Simulation summary

Ge–O scission reaction between H3PO4 and a water-solvated germanium silicate cluster (GeF3-OSi(OH)3), 3 further explicit waters, etchant at 1 mol/L, associative path | LC-ωPBE-D3(BJ)/SMD//B3LYP-D4 (remark: this method missed its lab check) | Gibbs free energy barrier at 25 °C (largest rise from the reactants or any preceding minimum) 55.0 kJ mol⁻¹ | log10 k (Eyring, per bond, k in s⁻¹, 25 °C, 1 M etchant) 3.2
the aqueous oxidation of the Ge-Ge bond of GeH2(OH)-GeH3 (a cluster model of germanium) by peracetic acid with HF, 3 further explicit waters, etchant at 1 mol/L, its parts already together, multistep oxidation | PBE0-D3(BJ)/SMD//B3LYP-D4 (remark: this method missed its lab check; ωB97M-V's barriers for Ge and SiGe are far above those from measured etch rates) | Gibbs free energy barrier at 25 °C (largest rise from the reactants or any preceding minimum) 95.6 kJ mol⁻¹ | log10(k_Eyring/s⁻¹) per bond at 25 °C with 1 mol/L pre-associated etchant -4.0
acid hydrolysis of the Ti–N bond by aqueous H3O⁺ in the TiF3-NHTi(OH)3 cluster model of an oxidized titanium nitride surface, 3 further explicit waters, etchant at 1 mol/L, hydrolysis | r²SCAN-D4/SMD//B3LYP-D4 (remark: this method missed its lab check; the metal has fewer neighbors than in many solids, so may react far more easily than its film; the metal may hold too few waters; ωB97M-V's barriers on metals are below measured ones; forms with a further bridge, which can be much lower, were left out) | Gibbs free energy barrier at 25 °C (largest rise from the reactants or any preceding minimum) 31.0 kJ mol⁻¹ | log10 k (Eyring, per bond, k in s⁻¹, 25 °C, 1 M etchant) 7.4
the aqueous cleavage of the Si-C bond of Si(OH)3-CF3 (a cluster model of a low-k film, as made or after a plasma) by OH⁻, 3 further explicit waters, etchant at 1 mol/L, associative path | PBE0-D3(BJ)/SMD//B3LYP-D4 (remark: this method missed its lab check) | Gibbs free energy barrier at 25 °C (largest rise from the reactants or any preceding minimum) 54.0 kJ mol⁻¹ | log10 k (Eyring, per bond, k in s⁻¹, 25 °C, 1 M etchant) 3.3
aqueous Ga-O scission with HCl as the etching species (Ga(OH)F(H2O)-OGa(OH)2(H2O) cluster for Ga2O3), 3 further explicit waters, etchant at 1 mol/L, its parts already together, a path on which the metal first binds the new group | ωB97M-V/C-PCM//B3LYP-D4 (remark: this method missed its lab check; the metal has fewer neighbors than in many solids, so may react far more easily than its film; the metal may hold too few waters; ωB97M-V's barriers on metals are below measured ones; forms with a further bridge, which can be much lower, were left out) | Gibbs free energy barrier at 25 °C (largest rise from the reactants or any preceding minimum) 51.4 kJ mol⁻¹ | log10(k_Eyring/s⁻¹) per bond at 25 °C with 1 mol/L pre-associated etchant 3.8
Si-O bond breaking by H2O, with assistance from NH3, in the water-solvated Si(OSiH3)3-OSiH3 cluster model of SiO2, 3 further explicit waters, etchant at 1 mol/L, associative path | r²SCAN-D4/SMD//B3LYP-D4 (remark: this method missed its lab check) | Gibbs free energy barrier at 25 °C (largest rise from the reactants or any preceding minimum) 67.5 kJ mol⁻¹ | log10 k (Eyring, per bond, k in s⁻¹, 25 °C, 1 M etchant) 1.0
the aqueous cleavage of the B-O bond of B(OH)2-OSi(OH)3 (a cluster model of borosilicate glass) by water, 2 further explicit waters, in pure water, an alternative to the lowest path found, associative path | PBE0-D3(BJ)/SMD//B3LYP-D4 (remark: this method missed its lab check) | Gibbs free energy barrier at 25 °C (largest rise from the reactants or any preceding minimum) 66.8 kJ mol⁻¹
aqueous cleavage of the Si-O bond of Si-OH at a corner of the cage Si4O6, whose other corners bear H (a cluster model of SiO2) by HF, 3 further explicit waters, etchant at 1 mol/L, associative path | ωB97M-V/C-PCM//B3LYP-D4 (remark: this method missed its lab check) | Gibbs free energy barrier at 25 °C (largest rise from the reactants or any preceding minimum) 50.8 kJ mol⁻¹ | log10 k (Eyring, per bond, k in s⁻¹, 25 °C, 1 M etchant) 3.9
the aqueous cleavage of the Si-F bond of Si(OH)3-F by acid hydrolysis with H3O⁺, 1 further explicit water, etchant at 1 mol/L, associative path | ωB97M-V/C-PCM//B3LYP-D4 (remark: this method missed its lab check; with so few waters the barrier may be far off) | Gibbs free energy barrier at 25 °C (largest rise from the reactants or any preceding minimum) 106.7 kJ mol⁻¹ | log10 k (Eyring, per bond, k in s⁻¹, 25 °C, 1 M etchant) -5.9
aqueous reaction of water with the SiGe model cluster SiH2(GeH3)-OH that breaks the Si–O bond, 3 further explicit waters, in pure water, an alternative to the lowest path found, direct path with no adduct | LC-ωPBE-D3(BJ)/SMD//B3LYP-D4 (remark: this method missed its lab check) | Gibbs free energy barrier at 25 °C (largest rise from the reactants or any preceding minimum) 92.3 kJ mol⁻¹
Si-O scission by HF(aq) in Si(OH)3-OGa(OH)2(H2O) (Ga silicate cluster), 3 further explicit waters, etchant at 1 mol/L, an alternative to the lowest path found, associative path | ωB97M-V/SMD//B3LYP-D4 (remark: this method missed its lab check; the metal has fewer neighbors than in many solids, so may react far more easily than its film; the metal may hold too few waters; forms with a further bridge, which can be much lower, were left out) | Gibbs free energy barrier at 25 °C (largest rise from the reactants or any preceding minimum) 58.9 kJ mol⁻¹
aqueous cleavage of the Si-O bond of SiF-O at a corner of the prism Si6O9, on the edge between its two triangles, whose other corners bear H (a cluster model of SiO2) by OH⁻, 3 further explicit waters, etchant at 1 mol/L, associative path | ωB97M-V/C-PCM//B3LYP-D4 (remark: this method missed its lab check) | Gibbs free energy barrier at 25 °C (largest rise from the reactants or any preceding minimum) 47.5 kJ mol⁻¹ | log10 k (Eyring, per bond, k in s⁻¹, 25 °C, 1 M etchant) 4.5
hydrolysis of the Si–H bond of SiH2(OH)-H in water, 3 further explicit waters, in pure water, an alternative to the lowest path found, direct path with no adduct | r²SCAN-D4/SMD//B3LYP-D4 (remark: this method missed its lab check) | Gibbs free energy barrier at 25 °C (largest rise from the reactants or any preceding minimum) 85.8 kJ mol⁻¹
aqueous reaction SnF3-NHSn(OH)3 + F⁻ (Sn–N cleavage, cluster model of an oxidized Sn nitride surface), 3 further explicit waters, etchant at 1 mol/L, a path on which the metal first binds the new group | r²SCAN-D4/SMD//B3LYP-D4 (remark: this method missed its lab check; a lower path may exist; the metal has fewer neighbors than in many solids, so may react far more easily than its film; the metal may hold too few waters; ωB97M-V's barriers on metals are below measured ones; forms with a further bridge, which can be much lower, were left out) | Gibbs free energy barrier at 25 °C (largest rise from the reactants or any preceding minimum) 111.4 kJ mol⁻¹ | log10 k (Eyring, per bond, k in s⁻¹, 25 °C, 1 M etchant) -6.7
breaking of the Zn-Te bond in a cluster model of ZnTe, Zn(OH)(H2O)2-TeH, on reaction with OH⁻ in the aqueous phase, 3 further explicit waters, etchant at 1 mol/L, hydrolysis | PBE0-D3(BJ)/SMD//B3LYP-D4 (remark: this method missed its lab check; the metal has fewer neighbors than in many solids, so may react far more easily than its film; the metal may hold too few waters; ωB97M-V's barriers on metals are below measured ones) | Gibbs free energy barrier at 25 °C (largest rise from the reactants or any preceding minimum) 44.4 kJ mol⁻¹ | log10 k (Eyring, per bond, k in s⁻¹, 25 °C, 1 M etchant) 5.0
Si(OH)F2-GeH3 + H2O2 reaction in water (Si–Ge bond oxidation, cluster model of SiGe), 3 further explicit waters, etchant at 1 mol/L, multistep oxidation | ωB97M-V/C-PCM//B3LYP-D4 (remark: this method missed its lab check; ωB97M-V's barriers for Ge and SiGe are far above those from measured etch rates) | Gibbs free energy barrier at 25 °C (largest rise from the reactants or any preceding minimum) 75.2 kJ mol⁻¹ | log10 k (Eyring, per bond, k in s⁻¹, 25 °C, 1 M etchant) -0.4
Cd(OH)(H2O)2-SeH + H2O2 reaction in water (Cd–Se bond oxidation, cluster model of CdSe), 3 further explicit waters, etchant at 1 mol/L, a second alternative to the lowest path found, multistep oxidation | PBE0-D3(BJ)/SMD//B3LYP-D4 (remark: this method missed its lab check; the vibrations don't confirm a saddle; the metal has fewer neighbors than in many solids, so may react far more easily than its film; the metal may hold too few waters; ωB97M-V's barriers on metals are below measured ones) | Gibbs free energy barrier at 25 °C (largest rise from the reactants or any preceding minimum) 94.5 kJ mol⁻¹
aqueous cleavage of the Si-Si bond of Si(OSiH3)(SiH3)(OH)-SiH3 (a cluster model of silicon with oxygen) by F⁻, 3 further explicit waters, etchant at 1 mol/L, associative path | ωB97M-V/SMD//B3LYP-D4 (remark: this method missed its lab check) | Gibbs free energy barrier at 25 °C (largest rise from the reactants or any preceding minimum) 40.2 kJ mol⁻¹ | log10 k (Eyring, per bond, k in s⁻¹, 25 °C, 1 M etchant) 5.7 | dilute-limit log k at 25 °C (k = second-order Eyring rate constant per bond in M⁻¹ s⁻¹) 5.7
the aqueous cleavage of the Si-Si bond of Si(OH)3-SiH2SiH3 (a cluster model of silicon) by OH⁻, 3 further explicit waters, etchant at 1 mol/L, associative path | ωB97M-V/SMD//B3LYP-D4 (remark: this method missed its lab check) | Gibbs free energy barrier at 25 °C (largest rise from the reactants or any preceding minimum) 46.6 kJ mol⁻¹ | log10 k (Eyring, per bond, k in s⁻¹, 25 °C, 1 M etchant) 4.6 | dilute-limit log k at 25 °C (k = second-order Eyring rate constant per bond in M⁻¹ s⁻¹) 7.5
aqueous cleavage of the Si-Si bond of SiH(OSiH3)2-SiH3 (a cluster model of silicon's native oxide) by HF2⁻ with NH4⁺, 3 further explicit waters, etchant at 1 mol/L, its parts already together, an alternative to the lowest path found, associative path | ωB97M-V/C-PCM//B3LYP-D4 (remark: this method missed its lab check) | Gibbs free energy barrier at 25 °C (largest rise from the reactants or any preceding minimum) 92.6 kJ mol⁻¹
the aqueous cleavage of the Ti-O bond of Ti(OH)2F-OTi(OH)3 (a cluster model of TiO2) by HF, 3 further explicit waters, etchant at 1 mol/L, a path on which the metal first binds the new group | r²SCAN-D4/SMD//B3LYP-D4 (remark: this method missed its lab check; the metal has fewer neighbors than in many solids, so may react far more easily than its film; the metal may hold too few waters; ωB97M-V's barriers on metals are below measured ones; forms with a further bridge, which can be much lower, were left out) | Gibbs free energy barrier at 25 °C (largest rise from the reactants or any preceding minimum) 57.7 kJ mol⁻¹ | log10 k (Eyring, per bond, k in s⁻¹, 25 °C, 1 M etchant) 2.7
Si nitride Si-N bond cleavage by OH⁻ (Si(OH)3-NH2 cluster, aqueous phase), 2 further explicit waters, etchant at 1 mol/L, associative path | ωB97M-V/SMD//B3LYP-D4 (remark: this method missed its lab check; ωB97M-V's Si-N barriers are far below those from measured etch rates) | Gibbs free energy barrier at 25 °C (largest rise from the reactants or any preceding minimum) 44.3 kJ mol⁻¹ | log10 k (Eyring, per bond, k in s⁻¹, 25 °C, 1 M etchant) 5.0 | dilute-limit log k at 25 °C (k = second-order Eyring rate constant per bond in M⁻¹ s⁻¹) 6.0
reaction of SiH2(SiH3)-SiH3 with H2O2/NH3 in water (Si-Si bond oxidation, silicon cluster model), 3 further explicit waters, etchant at 1 mol/L, its parts already together, an alternative to the lowest path found, multistep oxidation | LC-ωPBE-D3(BJ)/SMD//B3LYP-D4 (remark: this method missed its lab check; rough, as a constrained structure stands in for a saddle) | Gibbs free energy barrier at 25 °C (largest rise from the reactants or any preceding minimum) 117.4 kJ mol⁻¹
the aqueous cleavage of the Y-O bond of Y(OH)2(H2O)-OSi(OH)3 (a cluster model of a silicate of Y) by acid hydrolysis with H3O⁺, 3 further explicit waters, etchant at 1 mol/L, hydrolysis | LC-ωPBE-D3(BJ)/SMD//B3LYP-D4 (remark: this method missed its lab check; the metal has fewer neighbors than in many solids, so may react far more easily than its film; the metal may hold too few waters; ωB97M-V's barriers on metals are below measured ones; forms with a further bridge, which can be much lower, were left out) | Gibbs free energy barrier at 25 °C (largest rise from the reactants or any preceding minimum) 45.6 kJ mol⁻¹ | log10 k (Eyring, per bond, k in s⁻¹, 25 °C, 1 M etchant) 4.8
Si nitride Si-N scission by H3PO4 (Si(NH2)2(OH)-NHSiH3 cluster, aqueous phase), 1 further explicit water, etchant at 1 mol/L, an alternative to the lowest path found, associative path | PBE0-D3(BJ)/SMD//B3LYP-D4 (remark: this method missed its lab check; the vibrations don't confirm a saddle; ωB97M-V's Si-N barriers are far below those from measured etch rates) | Gibbs free energy barrier at 25 °C (largest rise from the reactants or any preceding minimum) 33.4 kJ mol⁻¹
aqueous oxidation of the Si-As bond of SiF3-AsH2 (a cluster model of arsenic-doped silicon) by H2O2, 3 further explicit waters, etchant at 1 mol/L, multistep oxidation | ωB97M-V/C-PCM//B3LYP-D4 (remark: this method missed its lab check) | Gibbs free energy barrier at 25 °C (largest rise from the reactants or any preceding minimum) 75.8 kJ mol⁻¹ | log10 k (Eyring, per bond, k in s⁻¹, 25 °C, 1 M etchant) -0.5
the aqueous cleavage of the Si-N bond of Si(NH2)3-N(CH3)SiH3 (a cluster model of SiCN) by water, 3 further explicit waters, in pure water, an alternative to the lowest path found, associative path | ωB97M-V/SMD//B3LYP-D4 (remark: this method missed its lab check; ωB97M-V's Si-N barriers are far below those from measured etch rates) | Gibbs free energy barrier at 25 °C (largest rise from the reactants or any preceding minimum) 88.3 kJ mol⁻¹
the aqueous oxidation of the Si-Ge bond of SiH2(OH)-GeH3 (a cluster model of SiGe) by H2O2 with F⁻, 3 further explicit waters, etchant at 1 mol/L, its parts already together, an alternative to the lowest path found, multistep oxidation | ωB97M-V/SMD//B3LYP-D4 (remark: this method missed its lab check; ωB97M-V's barriers for Ge and SiGe are far above those from measured etch rates) | Gibbs free energy barrier at 25 °C (largest rise from the reactants or any preceding minimum) 70.1 kJ mol⁻¹
aqueous Si(SiH3)3–F + H3O⁺ acid hydrolysis reaction (Si–F cleavage, cluster model of Si following a halogen etch), 6 further explicit waters, etchant at 1 mol/L, direct path with no adduct | ωB97M-V/SMD//B3LYP-D4 (remark: this method missed its lab check; probably too high, as the hydronium must stay beside the bond) | Gibbs free energy barrier at 25 °C (largest rise from the reactants or any preceding minimum) 58.1 kJ mol⁻¹ | log10 k (Eyring, per bond, k in s⁻¹, 25 °C, 1 M etchant) 2.6 | dilute-limit log k at 25 °C (k = second-order Eyring rate constant per bond in M⁻¹ s⁻¹) 2.6
the aqueous cleavage of the Si-Ge bond of SiH2-Ge on an edge of a ten-atom cage cut from silicon and capped with H, as on a (100) face, with Si elsewhere (a cluster model of SiGe) by water, 3 further explicit waters, in pure water, direct path with no adduct | PBE0-D3(BJ)/SMD//B3LYP-D4 (remark: this method missed its lab check; ωB97M-V's barriers for Ge and SiGe are far above those from measured etch rates) | Gibbs free energy barrier at 25 °C (largest rise from the reactants or any preceding minimum) 94.4 kJ mol⁻¹ | decadic logarithm of the Eyring–Polanyi rate per bond in s⁻¹ at 25 °C in neat water -3.7
acid-assisted Si–H hydrolysis of SiF3-H in water (acid: H3O⁺), 3 further explicit waters, etchant at 1 mol/L, an alternative to the lowest path found, associative path | ωB97M-V/SMD//B3LYP-D4 (remark: this method missed its lab check; probably too high, as the hydronium must stay beside the bond) | Gibbs free energy barrier at 25 °C (largest rise from the reactants or any preceding minimum) 105.9 kJ mol⁻¹
aqueous Mo-O scission with HBr as the etching species (MoO2(OH)-OMoO2OH cluster for MoO3), 3 further explicit waters, etchant at 1 mol/L, its parts already together, a path on which the metal first binds the new group | ωB97M-V/SMD//B3LYP-D4 (remark: this method missed its lab check; the vibrations don't confirm a saddle; the metal has fewer neighbors than in many solids, so may react far more easily than its film; the metal may hold too few waters; ωB97M-V's barriers on metals are below measured ones; forms with a further bridge, which can be much lower, were left out) | Gibbs free energy barrier at 25 °C (largest rise from the reactants or any preceding minimum) 44.6 kJ mol⁻¹ | log10(k_Eyring/s⁻¹) per bond at 25 °C with 1 mol/L pre-associated etchant 5.0